DFT-HSE06 run on V_Si near the SiO2/Si(111) interface, 4.9 Å from interface 1 into the Si, bonded to 4 Si atoms (remark: one site in one model; one charge is only metastable; a nearby site is lower; a lower state of another sort isn't counted; this method missed its lab check) finished: vertical level above valence band of Si (charge +2 to +1) = -0.08 eV, relaxation energy after the vertical transition (charge +2 to +1) = 0.18 eV, mass-weighted displacement ΔQ between the charge states (+2/+1) = 2.7 amu^½ Å
DFT-HSE06 run on Si-site vacancy close to the interface of a HfO2/SiO2 bilayer on Si(110), interface 1: upper (110) face of Si next to SiO2, distance into Si: 4.4 Å, site coordination: 4 Si (remark: one site in one model; a nearby site is lower; a lower state of another sort isn't counted; this method missed its lab check) finished: vertical level above valence band of Si (charge +1 to 0) = 0.58 eV, relaxation energy after the vertical transition (charge +1 to 0) = 0.56 eV, mass-weighted displacement ΔQ between the charge states (+1/0) = 9.5 amu^½ Å